Calculated properties

crystal & symmetry & case & theory & remark & defect formation enthalpy ΔH$_f$ [eV] & observed \\
\hline
ordered MoS$_{0.25}$Se$_{1.75}$ & Cm, monoclinic & neutral molybdenum vacancy defect (site 3 of 4), 24-atom cell, chemical potentials of the pure elements & MACE-MPA-0+D3(BJ) (machine-learned potential) & - & 4.07 & - \\
Rh & Fm-3m & neutral Rh vacancy, 27-atom cell, from the pure elements & GFN1-xTB (tight binding) & - & 0.84 & Rh (Fm-3m): vacancy formation energy = 1.71 eV \\
HfSiC$_2$ & R3m, rhombohedral & neutral hafnium vacancy defect, 28-atom cell, chemical potentials of the pure elements & PBEsol & - & 7.31 & - \\
boron subphosphide (B$_6$P) & R$\bar{3}$m, rhombohedral & neutral phosphorus-on-boron antisite defect (next to 5 B and 1 P), supercell size: 28 atoms, chemical potential limit: P-rich & r2SCAN & - & 5.07 & - \\
ScBi$_2$FeO$_6$ & R3, rhombohedral & neutral iron-on-bismuth antisite defect (site 2 of 2), 30-atom cell, chemical potentials of the pure elements & r2SCAN & not the ground state; doubtful: it includes the strain energy of another functional's geometry & 0.52 & - \\
ScSi$_2$TaO$_8$ & I$\bar{4}$m2, tetragonal & neutral oxygen vacancy defect (site 2 of 2), 36-atom cell, chemical potentials of the pure elements & PBE & - & 5.24 & - \\
ScV2N2Br & P-6m2 & neutral N vacancy, 24-atom cell, from the pure elements & PBEsol & - & 3.73 & - \\
Hf$_2$ZrS$_4$Se$_2$ & C2/m, monoclinic & neutral selenium-on-hafnium antisite defect, 27-atom cell, chemical potentials of the pure elements & r2SCAN+D3(BJ) & - & 6.06 & - \\
BaPd$_2$As$_2$ & P4/mmm, tetragonal & neutral palladium vacancy defect, 30-atom cell, chemical potentials of the pure elements & PET-OMat-S (machine-learned potential) & doubtful: it relaxed to a cell whose proportions differ from the given one's by over 8% & 1.03 & - \\
ordered InP$_{0.6}$Sb$_{0.4}$ & Cm, monoclinic & neutral antimony vacancy defect (site 2 of 2), 30-atom cell, chemical potentials of the pure elements & PW91 & doubtful: it includes the strain energy of another functional's geometry & 1.41 & - \\
Ge$_7$SeTe$_6$ & R3, rhombohedral & neutral germanium vacancy defect (site 3 of 3), 28-atom cell, chemical potentials of the pure elements & r2SCAN & - & 0.34 & - \\
ordered Ge$_{1.5}$Si$_{1.5}$N$_4$ & C2, monoclinic & neutral silicon vacancy defect (site 1 of 2), 28-atom cell, chemical potentials of the pure elements & PET-OMat-S (machine-learned potential) & - & 9.86 & - \\
SnSi$_5$Ge$_6$ & Pmm2, orthorhombic & neutral tin-on-germanium antisite defect (site 4 of 4), 24-atom cell, chemical potentials of the pure elements & PBE & doubtful: it includes the strain energy of another functional's geometry & 0.58 & - \\
tungsten trioxide (WO$_3$) & P4/mmm, tetragonal & neutral oxygen vacancy defect (site 2 of 2), -0.5% biaxial (001) strain, 32-atom supercell, W-rich conditions & PBE & doubtful: it includes the strain energy of another functional's geometry & -0.07 & - \\
Ba3HfTi2O9 & Cm & neutral O vacancy (site 1 of 6), 30-atom cell, from the pure elements & SevenNet-0 (machine-learned potential) & - & 5.01 & - \\
KLaTi2O6 & Cm & neutral O vacancy (site 2 of 4), 30-atom cell, from the pure elements & PBE & - & 4.49 & - \\
zinc-blende Si$_{0.5}$Ge$_{0.5}$ & - & neutral silicon-on-germanium antisite defect, supercell size: 54 atoms, chemical potential limit: Ge-rich & LDA & doubtful: it includes the strain energy of another functional's geometry & -0.09 & - \\
indium phosphide (InP) & - & neutral phosphorus vacancy defect, supercell size: 32 atoms, chemical potential limit: P-rich & SevenNet-l3i5 (machine-learned potential) & - & 2.16 & - \\
Ba$_2$SrTi$_3$O$_9$ & P4mm, tetragonal & neutral oxygen vacancy defect (site 6 of 6), 30-atom cell, chemical potentials of the pure elements & SevenNet-0 (machine-learned potential) & - & 4.84 & - \\
CoAl & R-3m & neutral Co vacancy, 32-atom cell, Co-rich & PBEsol & - & 1.46 & - \\
SiGe5N8 & I-4 & neutral Si-on-Ge antisite (site 2 of 2), 28-atom cell, from the pure elements & r2SCAN & doubtful: it includes the strain energy of another functional's geometry & -2.59 & - \\
LaScAl$_2$O$_6$ & Imm2, orthorhombic & neutral scandium vacancy defect, 40-atom cell, chemical potentials of the pure elements & PET-OMat-S+D3(BJ) (machine-learned potential) & - & 11.82 & - \\
PdAu & R-3m & neutral O interstitial, under +1% of biaxial strain in the (0001) plane ({111} on the underlying cubic axes), 32-atom cell, Au-rich & SevenNet-l3i5 (machine-learned potential) & - & 0.48 & - \\
Suzuki phase Na$_6$MnCl$_8$ & - & neutral sodium vacancy defect, 30-atom cell, chemical potentials of the pure elements & PBE & doubtful: it includes the strain energy of another functional's geometry & 3.53 & - \\
tin monoxide (SnO) & Pmn2$_1$, orthorhombic & neutral tin vacancy defect, +2.4% biaxial (010) strain, 32-atom supercell, Sn-rich conditions & LDA & doubtful: it includes the strain energy of another functional's geometry & 3.53 & - \\
SrAg$_4$AsSb & R3m, rhombohedral & neutral strontium vacancy defect, 28-atom cell, chemical potentials of the pure elements & PBEsol & - & 3.30 & - \\
CsGaTe$_2$ & C2/c, monoclinic & neutral tellurium vacancy defect (site 5 of 5), 32-atom cell, chemical potentials of the pure elements & MACE-MPA-0 (machine-learned potential) & - & 2.01 & - \\
ordered Hg$_{0.5}$Zn$_{0.5}$S & P3m1, trigonal & neutral mercury vacancy defect, 36-atom cell, chemical potentials of the pure elements & PBEsol & - & 2.12 & - \\
ordered Zr$_{0.75}$Hf$_{0.25}$O$_2$ & P$\bar{4}$m2, tetragonal & neutral zirconium-on-hafnium antisite defect, 48-atom cell, chemical potentials of the pure elements & MACE-MPA-0 (machine-learned potential) & - & 0.58 & - \\
ordered Hf$_{0.5}$Ti$_{0.5}$N & P4/mmm, tetragonal & neutral hafnium vacancy defect, 32-atom cell, chemical potentials of the pure elements & PET-OMat-S (machine-learned potential) & - & 3.11 & - \\
MgCdZnO3 & Cm & neutral Cd interstitial, 36-atom cell, from the pure elements & PBE & - & 2.68 & - \\
alpha-Sr3P2O8 & R-3m & neutral Sr vacancy (6-fold site), 52-atom cell, from the pure elements & PBEsol+D3 & doubtful: it includes the strain energy of another functional's geometry & 11.58 & - \\